crystal	system	functional	remark	site spin magnetisation (Voronoi-cell integration) [electrons]
Si	Au_Si–Hᵢ pair, charge 0, spin 1, about Cs symmetry, nucleus: Si with 4 Si at 2.35 to 2.36 Å, 3.77 Å from the atom with the most spin, mean of 2 alike	DD-PBE0 on HSE06 geometries	the ground state is unsure	0.039